Computed values

1. a-InGaZnO4 (cooling rate 270 K/ps), Zn atom (bonded to 4 O; 2.91 Å from the defect) at interstitial H (charge +1; as a hydroxyl; nearest metals Ga at 2.4 Å, Zn at 2.4 Å, Zn at 2.6 Å, Zn at 2.9 Å and Zn at 3.2 Å): DFT (r2SCAN) (remark: such values missed their lab check; a learned potential made the glass) quadrupole coupling C_Q of ⁶⁷Zn -24.1 MHz, field-gradient asymmetry η 0.24
2. amorphous 4:2:3 indium-gallium-zinc oxide, Zn atom (bonded to 3 O at 1.89 to 1.98 Å), quenched, defect-free, sample ID 3: LAK on r2SCAN geometries (remark: such values missed their lab check; a learned potential made the glass) quadrupole coupling C_Q of ⁶⁷Zn 48.8 MHz